{"compound": "cubic CsAg", "space_group": "Pm3̄m", "method": "r2SCAN", "net magnetic moment μ [μ_B/atom]": 0.00}
{"compound": "monoclinic Cd₂Ge₂As₃P", "space_group": "C2", "method": "r2SCAN", "remark": "no self-trapped carrier was found", "self-trapping energy of the hole polaron [eV]": 0.00}
{"compound": "WCd7Zn8Sn16Sb32", "space_group": "P-4", "method": "r2SCANh", "formation energy per atom [eV/atom]": -0.06}
{"compound": "orthorhombic LiTeBr₄", "space_group": "Cccm", "system": "(131) surface plane", "method": "r2SCAN+rVV10", "work function [eV]": 5.90}
{"compound": "cubic Zr₄Sb₃", "space_group": "I4̄3d", "method": "r2SCAN", "V/N [Å3/atom]": 23.0}
{"compound": "InNbO4", "space_group": "P2/c", "system": "(010) surface", "method": "the study of adsorption in HSE06 (starting from r2SCAN+rVV10's structures)", "ΔE_ads(CO) at the HSE06 level [eV]": -0.26}
{"compound": "tetragonal Cu₁₆Cd₈HfSn₇Te₃₂", "space_group": "I4̄2m", "method": "r2SCAN+rVV10", "V/N [Å3/atom]": 29.9}
{"compound": "monoclinic TlBrF", "space_group": "Pm", "system": "(201̄) surface plane", "method": "r2SCAN+rVV10", "specific surface energy [J m⁻²]": 0.19}
{"compound": "calcite-type gallium orthoborate", "method": "r2SCAN", "m*_DOS,e [m0]": 0.66, "hole density-of-states effective mass [m0]": 9.99, "closest approach in energy of the next band to the lowest conduction band in the vicinity of the CBM [eV]": 2.19, "m*e along the lightest axis [m0]": 0.45, "electron effective mass in the heaviest direction [m0]": 1.49, "energy of the lowest opposite-spin conduction state above the conduction band minimum [eV]": 0.00}
{"compound": "monoclinic C₆Te₂F₁₂", "space_group": "P2₁/c", "system": "(011) surface plane", "method": "r2SCAN", "specific surface energy [J m⁻²]": 0.03}
{"compound": "monoclinic CuGe₂Sb₃", "space_group": "Cc", "method": "r2SCAN", "net magnetic moment μ [μ_B/atom]": 0.00}
{"compound": "hexagonal YCo₃B₂", "space_group": "P6/mmm", "system": "(101̄0) surface plane, no spin", "method": "RPBE", "specific surface energy [J m⁻²]": 2.12}
{"compound": "trigonal zirconium(IV) sulfide", "space_group": "P3̄m1", "lab value": "band gap 1.7 eV, density 3.87 g/cm³ (C6 (CdI2 type), 298 K)", "method": "HSE06+D3", "calculated minimum direct band gap [eV]": 2.21, "calculated SOC-corrected band gap [eV]": 1.37, "ρ [g/cm³]": 4.02, "decomposition energy (negative if stable) [meV per atom]": -48}
{"compound": "orthorhombic Hf₂₄MnSi₁₅", "space_group": "Imm2", "system": "(110) surface plane", "method": "PBEsol", "specific surface energy [J m⁻²]": 2.28}
{"compound": "Pd7Ag2", "space_group": "P-31m", "method": "r2SCAN", "V/N [Å3/atom]": 15.4}
{"compound": "Ba2NiSn6", "space_group": "P-3m1", "system": "(10-10) surface", "method": "RPBE", "N adsorption energy (RPBE) [eV]": 1.04}
{"compound": "orthorhombic TaGa₂", "space_group": "Cmcm", "system": "(131) surface plane", "method": "the study of adsorption in BEEF-vdW (on RPBE's structures)", "σ_BEEF-vdW(ΔE_ads(O)) [eV]": 0.13}
{"compound": "Zn2TiO4", "space_group": "P4322", "method": "r2SCAN+rVV10", "energy of the self-trapped electron level below the conduction band edge [eV]": 1.05, "self-trapping energy EST for electrons [eV]": 0.31, "depth of the self-trapped electron level on Ti [eV]": 1.05}
{"compound": "orthorhombic Lu₂Ni₂GaGe₃", "space_group": "Amm2", "method": "r2SCAN", "net magnetic moment μ [μ_B/atom]": 0.00}
{"compound": "Ag2In2Se3S", "space_group": "C2", "system": "Ni on In's site", "method": "the study of a defect (r2SCAN+rVV10, against HSE06's band edges)", "defect formation energy at mid-gap under the most favorable growth conditions [eV]": 1.04}
{"compound": "tetragonal dizirconium silicide", "space_group": "I4/mcm", "system": "(101) surface plane", "method": "r2SCAN+rVV10", "work function [eV]": 3.34}
{"compound": "Mg2Cu3Zn", "space_group": "P63/mmc", "method": "r2SCAN+rVV10", "ρ [g/cm³]": 5.92, "decomposition energy (negative if stable) [meV per atom]": -3, "E_coh per atom [eV/atom]": 3.11, "DOS at the Fermi level [per eV per atom]": 0.34}
{"compound": "tetragonal Ba₈Ag₇CuTe₈F₈", "space_group": "I4̄m2", "method": "r2SCAN+rVV10", "formation energy per atom [eV/atom]": -2.20}
{"compound": "trigonal MgIn₂Te₂Se₂", "space_group": "P3̄m1", "system": "(0001) surface plane", "method": "HSE06, as a correction to r2SCAN+rVV10", "ionization energy I from DFT-HSE06 [eV]": 5.73, "EA (HSE06, most stable surface) [eV]": 3.63}